Computed values

HLE17 predicts that F8 Mg1 Sr1 Zn2(010) in No. 65 (film thickness 10.6 Å) has an electron affinity of 3.59 eV.
PET-OMat-S (machine-learned potential) gives Co1 Mo2 Ni1 Si2(11$\bar{2}$0) in No. 160 (film thickness 7.7 Å) a surface energy of 1.73 J/m2.
HSE12 predicts that Pb$_{Ag}$ in Ag1 Mn1 Se4 Sn1 in No. 74 (1 in every 4 substituted) has a total spin moment m$_{s}$ of the cell of 16 Bohr magnetons and a highest spin moment of any atom of 4.229 Bohr magnetons.
HSE06 gives Y substituting for Ca in CaScNi2Al4 in Amm2 (1 in 4) a D(E) averaged from about 0.4 eV below to about 0.4 eV above E$_{F}$ of 0.377 states/eV per atom.